{"compound": "amorphous SiC:H with a hydrogen content of 42 at.% (simulation cell Si40C44H60)", "system": "reaction Si-CH3 + H2O → Si-OH + CH4 of one molecule with one Si-CH3 bond, at one 1.88 Å bond picked as typical, with the attacked Si bonded to 1 H and 3 C, and the leaving C to 3 H and 1 Si at angles of 109°, 111° and 115° to the bond, with the molecule beside it, before it reacts", "method": "r2SCAN+rVV10", "remark": "the glass is a bond-switching model", "Si–C distance for the scissile bond (attacked to departing atom) [Å]": 1.88, "distance between the attacked Si and the O of the molecule [Å]": 5.78, "separation of the migrating hydrogen from the molecule-derived oxygen [Å]": 0.97, "internuclear distance r from the migrating H to the leaving-group C [Å]": 5.58}
{"compound": "methylated silica glass (SiCOH) with three Si atoms for every two methyl groups (simulation cell Si27C18O45H54)", "system": "reaction Si-CH3 + NH3 → Si-NH2 + CH4 of one molecule with one Si-CH3 bond, molecule in place ahead of cleavage of one typical 1.83 Å bond, between the attacked Si center with 3 O and 1 C ligands and a leaving C connected to 3 H and 1 Si at 108, 111 and 113 degrees to that bond", "method": "r2SCAN+rVV10", "remark": "the glass is a bond-switching model", "Si–C distance for the scissile bond (attacked to departing atom) [Å]": 1.83, "distance between the attacked Si and the N of the molecule [Å]": 3.36, "separation of the migrating hydrogen from the molecule-derived nitrogen [Å]": 1.02, "internuclear distance r from the migrating H to the leaving-group C [Å]": 3.59}